DFT results

r2SCAN run on FeGeF6 (R-3) finished: volume = 12.2 Å^3/atom
r2SCAN run on PbHgMoO5 (P-1, no. 2) finished: volume = 15.5 Å^3/atom
r2SCAN run on YNi2Ge2 (I4/mmm), wavelength: 633, thickness: 10 finished: lowest plasma energy Ep over electric-field directions = 4.50 eV, optical reflectivity at a wavelength of 633 nm = 40 %, plasmonic FOM (−Re ε/Im ε) at 633 nm = 0.00, perceptual lightness L* = 69, colour coordinate a* = 0.00, b* (yellowness/blueness) = -1
r²SCAN+U+rVV10 run on RbVMoBr6 (P3m1, no. 156) finished: density = 3.94 g cm⁻³, E_hull (compound itself excluded from the hull) = 36 meV/atom
PBE run on Ir9In5B4 (P-62m, no. 189) finished: net magnetization = 0.00 μ_B/atom
r²SCAN+U run on Cs2MgMnF6 (P4/mmm, no. 123) finished: maximum local magnetic moment = 4.29 μB, Js = 0.00 T, energetic preference for ferromagnetism over the lowest-lying alternative ordering = -7.5 meV per magnetic atom
r²SCAN+U run on MnCO3 (manganese(II) carbonate) (R3, no. 146) finished: ΔHf = -1.83 eV atom⁻¹ [lab value: MnCO3 (R-3c): formation enthalpy -213.9 kcal/mol (crystalline)]
r²SCAN+rVV10 run on Li3B2Cl9 (P-1, no. 2) finished: net magnetization = 0.00 μ_B/atom
r²SCAN+U run on KMnCl2F2 (P4/mmm, no. 123) finished: ΔHf = -2.26 eV atom⁻¹
r²SCAN+D4 run on ScAlCO (P6_3mc, no. 186) finished: ΔHf = -1.96 eV atom⁻¹
r²SCANh run on KNO (P-1) finished: calculated direct band gap = 3.71 eV, density = 2.43 g cm⁻³, E_hull (compound itself excluded from the hull) = 16 meV/atom
PBE run on ZrV2B2 (Cmmm, no. 65) finished: volume = 11.8 Å^3/atom
r2SCAN run on LuThTaO6 (P-6, no. 174) finished: ΔHf = -3.46 eV atom⁻¹
HSE06 run on TlBaO2Br (C2/m, no. 12) finished: net magnetization = 0.00 μ_B/atom
r²SCAN+rVV10 run on Rb2PdS6 (I4/m, no. 87) finished: ΔHf = -0.65 eV atom⁻¹
r2SCAN run on RaPd2 (Fd-3m, no. 227), element: H finished: mean binding energy of hydrogen in the interstices = 0.38 eV atom⁻¹, volume expansion upon H insertion = 5.1 %, incorporated H content x (atoms/f.u.) = 0.5, ΔE vs. competing phases (H-filled host) = -6 meV/atom, volume increase per H atom = 6.9 Å³